Calculated properties

r2SCAN with HSE06 band edges gives C replacing N in ordered Sc0.125Al0.875N [Cm, #8] (Wyckoff position 4b at (0.03, 0.26, 0.18), most favourable chemical potential limit for the defect) (remark: further charges may be stable) a midgap formation energy of 1.82 eV.

r2SCAN with HSE06 band edges gives In on Sn's site in Ta2RuPtSn2 [I-42d] (in the growth that favours it most) a midgap formation energy of 0.67 eV.

r2SCAN with HSE06 band edges gives Sr replacing Ag in Ag10Si3S11 [P-1, #2] (Wyckoff 2i, x = 0.39, y = 0.97, z = 0.3, growth conditions giving the defect its lowest formation energy) (remark: further charges may be stable) a midgap formation energy of 1.10 eV.

r2SCAN+rVV10 with HSE06 band edges predicts that interstitial Mg in Mg3TeSe2 [Cc] (in the growth that favours it most) (remark: further charges may be stable) has a midgap formation energy of 0.45 eV.

r2SCAN with HSE06 band edges gives Cl replacing O in Ti3Sn7O20 [Cmmm, #65] (8o site at fractional coordinates 0.2, 0, 0.3, growth conditions minimizing the defect's formation energy) (remark: further charges may be stable) a midgap formation energy of 1.67 eV.

r2SCAN+rVV10 with HSE06 band edges gives Zr replacing Sc in Sc3GaTe6 [Cmc2_1, #36] (under growth conditions most conducive to the defect, on the 4a site at (0, 0.09, 0)) (remark: further charges may be stable) a midgap formation energy of 0.14 eV.

r2SCAN+rVV10 with HSE06 band edges gives Sb on Te's site in Al2Te5 [C2/m] (site 2a at 0 0 0, in the growth that favours it most) a midgap formation energy of 0.75 eV.

r2SCAN with HSE06 band edges gives Eu on Ca's site in Sr3CaHf4O12 [Pm] (in the growth that favours it most) (remark: Its formation energy is below zero at every Fermi level, so either the crystal takes up this defect in bulk, or a competing phase that would limit it isn't listed) a midgap formation energy of -0.27 eV.

r2SCAN with HSE06 band edges gives Pt vacancy in Li2PtH6 [Fm-3m] (in equilibrium with the phases into which the crystal would decompose) a midgap formation energy of -0.46 eV.

r2SCAN with HSE06 band edges predicts that Br replacing Se in TmAgSe2 [P2_12_12_1, #19] (under growth conditions most conducive to the defect, on the 4a site at (0.23, 0.58, 0.73)) has a midgap formation energy of 0.97 eV.

r2SCAN with HSE06 band edges gives the O vacancy in BaNdGaO4 [P2_12_12_1, #19] (under growth conditions most conducive to the defect, on the 4a site at (0.24, 0.45, 0.3)) (remark: further charges may be stable) a midgap formation energy of 0.30 eV.

r2SCAN with HSE06 band edges predicts that Ge replacing P in skutterudite CeFe4P12 (growth conditions most conducive to defect formation) has a midgap formation energy of 0.88 eV.

r2SCAN with HSE06 band edges gives O vacancy in Cu2ScInO4 [P-3m1] (site 2d at 1/3 2/3 0.41, in the growth that favours it most) (remark: further charges may be stable) a midgap formation energy of 2.57 eV.

r2SCAN with HSE06 band edges gives antisite As on the Si sublattice in chalcopyrite BeSiAs2 [I-42d, #122] (growth conditions most conducive to defect formation) a midgap formation energy of 0.82 eV.

r2SCAN with HSE06 band edges gives C replacing As in BeSiAsP [Cc, #9] (growth conditions most conducive to defect formation) a midgap formation energy of 1.71 eV.

r2SCAN with HSE06 band edges predicts that Mg replacing Sc in ScTiSbO6 [P-31c, #163] (growth conditions most conducive to defect formation) has a midgap formation energy of 0.69 eV.